Computed values

When a top Zn atom (originally bonded to 4 F and 1 O) carrying 2 CO on fluorinated wurtzite ZnO(10-10), with 11.9 F per nm² (1.34 nm² cell) is calculated with r2SCAN+rVV10 (remark: a state may be metastable; the surface is metastable, as it has a lower form), the atoms-in-molecules (AIM) Bader charge of Zn is 1.36 e, the sum of the Bader charges of the ligands is 0.17 e, the Δz of the Zn atom (positive outward) is 1.36 Å, the smallest bond length linking the zinc atom to the surface is 1.94 Å and the number of surface atoms still bonded to the Zn atom is 3.
When a substitutional Zn impurity at the Si site in 4H-SiC (2b site, CN = 4 (C), d_avg = 1.89 Å) is calculated with r²SCAN (remark: this charge state isn't settled), the Bader charge on Zn for defect charge state q = 0 is 0.88 e.
When Zn on Sb's site in rhombohedral Sb2Te3 [R-3m] is calculated with r2SCAN+rVV10, the Bader charge on Zn for defect charge state q = -1 is 0.57 e.
We ran r²SCAN on interstitial Zn in tetragonal ordered Ge0.25Si0.75 [P-4m2, tetragonal] (chemically ordered alloy) (remark: may be far off, from a poor partition) and found that its Bader charge on Zn for defect charge state q = +2 is 0.59 e, its Bader charge on Zn for defect charge state q = +1 is 0.37 e and its Bader charge on Zn for defect charge state q = 0 is 0.16 e.
When a top Zn atom (originally bonded to 5 F) carrying 1 OCH3 (the surface has 1 F fewer) on ZnF2(110) (1.65 nm² cell) is calculated with r2SCAN+rVV10, the atoms-in-molecules (AIM) Bader charge of Zn is 1.48 e, the sum of the Bader charges of the ligands is -0.60 e, the Δz of the Zn atom (positive outward) is 0.00 Å, the smallest bond length linking the zinc atom to the surface is 1.96 Å and the number of surface atoms still bonded to the Zn atom is 4.
When a substitutional Zn impurity at the Mg site in B1 MgO is calculated with r²SCAN, the Bader charge on Zn for defect charge state q = 0 is 1.30 e.
When interstitial Zn in anatase TiO2 [I4_1/amd, tetragonal] is calculated with r²SCAN, the Bader charge on Zn for defect charge state q = +2 is 1.32 e.
We ran r2SCAN+rVV10 on Zn on Sn's site in α-SnO [P4/nmm] and found that its Bader charge on Zn for defect charge state q = 0 is 1.24 e.
We ran r²SCAN on interstitial Zn in tetragonal HfSiO4 [I4_1/amd, tetragonal] and found that its Bader charge on Zn for defect charge state q = +2 is 1.30 e, its Bader charge on Zn for defect charge state q = 0 is 1.29 e and its Bader charge on Zn for defect charge state q = -2 is 0.39 e.
When a substitutional Zn impurity at the Mo site in 2H-MoSe2 is calculated with r2SCAN+rVV10 (remark: this charge state isn't settled), the Bader charge on Zn for defect charge state q = 0 is 0.81 e and the Bader charge on Zn for defect charge state q = -1 is 0.84 e.